DFT results

compound & symmetry & system & theory & remark & result \\
\hline
Si dangling bond (backed by two Si and one O) with added H near the interface of SiO2 on Si(001) under 1.5% biaxial tension & - & 0.8 Å from interface 2 on the Si side & DFT (r2SCAN) & one site in one model; a lower structure may be missing; the same calculation in HSE06 missed its lab check & passivation reaction energy (negative if exothermic) exchanging atoms with H2 molecules (Fermi level at mid-gap of Si) -1.06 eV \\
reaction H2* → 2 H* on Al-terminated RuAl(100) precovered with 3.7 N(CH3)2 per nm² & - & periodic surface cell of 1.07 square nanometres & harmonic transition-state theory on rev-vdW-DF2 & this method missed its lab check on clean surfaces' barriers; the layer has a lower arrangement that the search missed; counts from the reactant's rearranged layer & log10 of the backward rate constant in s⁻¹ (300 °C, per site at unit coverages) 1.3; log10 of the reaction probability per collision from the gas (300 °C, if the layer doesn't block it) -9.4 \\
monoclinic ZrO2 & P21/c & Ge on Zr's site next to interstitial O, charge +1, spin 1/2, about C1 symmetry & DD-PBE0 on HSE06 geometries & - & net spin on all the Ge atoms 0.00 electrons; net spin on all the O atoms 1.01 electrons; net spin on all the Zr atoms -0.01 electrons \\
oxygen vacancy near the a-HfO2/a-In2O3 interface & - & 3-coordinated site (all In) in amorphous In2O3, 3.7 Å away from interface 1 & DFT (r2SCAN) & one site in one model; a lower structure may be missing; the same calculation in HSE06 missed its lab check & effective correlation energy U (charge +1) -0.74 eV \\